Cs2SnBr4I2 (I4/mmm) by HSE06 -> mean electron mass 0.40 m_e
C18H8N4O2 (C2/m), at p = 2 GPa by rVV10 (remark: doubtful) -> mean electron mass 1.21 m_e
SrPbH2O2ClBr (P3m1), -0.8% [11-20] uniaxial strain by GLLB-SC -> mean electron mass 0.61 m_e
InAl4P2As3 (I-4m2) by r2SCAN+SOC (remark: doubtful) -> mean electron mass 0.40 m_e